First-principles data

C22H36N4O12 [#2] by r2SCAN+rVV10 shifted to the HSE06 gap -> refractive index at 589 nm (at 41° from c) 1.52, refractive index at 589 nm (nearly perpendicular to the ac plane) 1.63, refractive index at 589 nm (at 42° from a) 1.77
Sn2ZnPdBa [#129] by r2SCAN -> states at the Fermi level 0.40 per eV per atom